Calculated properties

crystal; symmetry; case; method; remark; result
the reaction CH2NH* → CH2N* + H* on Sc/Si-terminated ScSi(010) (axes c < a < b); -; -; r2SCAN+rVV10//rev-vdW-DF2; not checked against measurements; reaction energy (each species adsorbed separately) -0.15 eV
clean alpha-Al2O3 (1-102); -; ordered monolayer of the phosphonic acid C10H6F17O3P (R-PO(OH)2 → RPO3H* + H*, R = 1H,1H,2H,2H-perfluorodecyl, H* on a surface anion), packing density 2.05 molecules/nm², 1 per supercell; rev-vdW-DF2; not checked against measurements; "reaction energy per molecule (from the uncoated surface and the gas, negative if favourable) -4.60 eV; reaction energy per area (from the uncoated surface and the gas, negative if favourable) -9.4 eV/nm²"
the aqueous cleavage of the Sn-O bond of Sn(OH)3-OSn(OH)3 (a cluster model of SnO2) by HF2⁻; -; 6 further explicit waters, etchant at 1 mol/L, a path on which the metal first binds the new group; r2SCAN-D4/SMD//B3LYP-D4; "this method missed its lab check; the change with temperature is unreliable; the metal has fewer neighbors than in many solids, so may react far more easily than its film; the metal may hold too few waters; ωB97M-V's barriers on metals are below measured ones; forms with a further bridge, which can be much lower, were left out"; log10 of the Eyring rate per bond in s⁻¹ (80 °C, 1 mol/L of etchant) 5.0
amorphous SiO2 with a surface OH density of 4.1 nm⁻²; -; "reaction O-H* + O-Ti(OEt)3* → (O)2Ti(OEt)2* + EtOH (later ligand exchange; following O-H* + Ti(OEt)4 → O-Ti(OEt)3* + EtOH; the grafted Ti is bonded to one O of the surface), A_cell = 1.45 nm²"; rev-vdW-DF2//r2SCAN+rVV10; "not checked against measurements; may be largely strain; one patch of a glass that a learned potential made"; "reaction energy (to the separated products) 1.12 eV; reaction energy (to the adsorbed products, before desorption) 0.18 eV; desorption energy of the gaseous product 0.94 eV"
hydroxylated monoclinic ZrO2(001), with 7.5 bridging OH per nm²; -; "reaction O-TiCl3* + H2O → O-TiCl2(OH)* + HCl (co-reactant's ligand exchange; following O-H* + TiCl4 → O-TiCl3* + HCl; the grafted Ti is bonded to two O and one OH of the surface), 1.07 nm² cell"; transition-state theory on rev-vdW-DF2//r2SCAN+rVV10; "r2SCAN+rVV10 missed its lab check on barriers; a lower path may exist; the barrier may be largely the molecule's release from another site"; log10 of the rate constant of crossing the barrier in s⁻¹ (from the adsorbed state, 400 °C) 0.8
HfAl2O5 glass; -; one Ne atom, lowest-energy site in one cell, centered 2.25 Å from the nearest atom of the pristine glass, shortest contact Ne–O 2.41 Å; rev-vdW-DF2 on r2SCAN+rVV10 geometries; "not checked against measurements; a learned potential made the glass"; solution energy (from the free gas, negative if bound) 0.70 eV
Sb impurity at the (10-12) symmetric tilt boundary with [1-210] tilt axis in hexagonal close-packed Ru; -; one solute per 0.69 nm² of GB, occupying the most loosely packed Ru site; r²SCAN; this method missed its lab check; segregation energy from a substitutional site in bulk Ru (negative if bound) -0.37 eV
Al1 Ga3 P4; P-43m; Sr dopant on an Al site, ordered phase of the alloy; r2SCAN with HSE06 band edges; "such peaks were too low in GaN; this method missed its lab check on levels"; emission peak if radiative (electron capture at charge 0) 1.25 eV
copper as an impurity at the Σ = 11 (113) symmetrical tilt boundary about [1-10] in b.c.c. molybdenum; -; segregant areal density 1.01 nm^-2; GGA-PBEsol; the same calculation in r2SCAN missed its lab check; segregation energy from its most stable site in bulk Mo (negative if bound) (most stable site) -0.95 eV
Al1 Ru1; Pm-3m; vacancy-mediated Hf diffusion, replacing aluminum, with an aluminum-site vacancy as its partner; RPBE on r2SCAN geometries; "not checked against measurements; a structure wasn't relaxed in its final electronic state; the vacancy wasn't relaxed in its final electronic state; in the lowest pair an atom of Ru has filled the Al vacancy and left its own site empty"; solute-vacancy binding energy (positive if they attract) 0.06 eV
diffusion of the pair of substitutional Cl and a vacancy on Ni sites along the Σ5 (310)[001] symmetric tilt grain boundary in CsCl-type NiAl; -; -; RPBE; "not checked against measurements; a lower path may exist"; "migration barrier (along [001]) 1.57 eV; migration barrier (along [1-30]) 3.14 eV; migration barrier in the easiest direction minus the bulk's -1.01 eV; migration barrier in the easiest direction minus the bulk's, plus the segregation energy -2.96 eV"
m-HfO2; -; defect pair of an O vacancy defect and a N dopant on an O site, on O bonded to 4 Hf at 2.20 Å on average and O bonded to 3 Hf at 2.08 Å on average, magnetization 0 μB per cell at charge +1 and 1 μB per cell at charge 0; HSE; such energies were too low in their lab check; "vertical emission energy if radiative (electron capture at charge +1) 0.51 eV; vertical photoionization energy (electron release from charge 0) 2.86 eV"
C1 Zr1; Fm-3m; Os solute, chemical potentials bounded by the elemental phases or spontaneous vacancy formation, competing compounds not considered; optB86b-vdW on r2SCAN geometries; not checked against measurements; "equilibrium activation energy of diffusion as an interstitial, from its most stable site (Zr-rich) 5.82 eV; equilibrium activation energy of diffusion as an interstitial, from its most stable site (C-rich) 7.01 eV"
Ru at the coincidence interface of Mo(110) with N-terminated TiN(111); -; one solute atom per 0.98 nm², matched at 14:13 surface cells, rotated by 0.8°, TiN strained by 0.2% and -2.7%; GGA-PBEsol; "not checked against measurements; an idealized interface, with no sites tried inside the TiN"; segregation energy from a substitutional site in bulk Mo (negative if bound) (most stable site) -0.58 eV
hafnon (HfSiO4); -; Sn dopant on a Hf site, charge -1, spin 1/2, about D2d symmetry, nucleus: Sn with 8 O at 2.20 to 2.40 Å, part of the defect and with the most spin; DD-PBE0 on HSE06 geometries; this charge is never the stable one; net spin on the atom (in its Voronoi cell) 0.453 electrons
Te1 Zn1; -; defect pair of a H interstitial and an Al dopant on a Zn site, charge 0, C3v symmetry, atom: the defect's Al, with 1 H and 4 Te as neighbours; r²SCAN; -; "single-atom (Einstein) wavenumber (stiffest axis, with all other atoms held) 335 cm-1; single-atom (Einstein) wavenumber (middle axis, with all other atoms held) 304 cm-1; single-atom (Einstein) wavenumber (softest axis, with all other atoms held) 303 cm-1"